compound & space group & system & functional & remark & result \\
\hline
zinc-blende GaAs & F-43m & C on As's site, charge -1, atom: As with 4 Ga at 2.45 to 2.52 Å, 3.9 Å from the defect & PBEsol ΔSCF on r2SCAN geometries & such values missed their lab check; one k-point can split like atoms by about 0.3 eV & core-level As 3d binding-energy shift (relative to the perfect crystal) -0.27 eV \\
As-terminated In$_{0.5}$Ga$_{0.5}$As(001) capped with Al$_{2}$O$_{3}$ & - & As atom (bonded to 1 As at 2.55 Å, 1 Ga at 2.59 Å and 1 In at 2.76 Å; 0.0 Å from the defect's centre; 0.9 Å into the In0.5Ga0.5As from the interface) at an As dangling bond (backed by one Al, one Ga and one In) (charge +1; 0.9 Å into the In0.5Ga0.5As from the interface) in a stack & r2SCAN ΔSCF on HSE06 geometries & atoms' shifts narrowly missed their lab check; one small model of the interface; the alloy is an ordered stand-in; atoms move off their sites; the defect has rebonded away from its first site & core-level As 3d binding-energy shift (relative to the mean line inside the In0.5Ga0.5As without the defect) 0.78 eV \\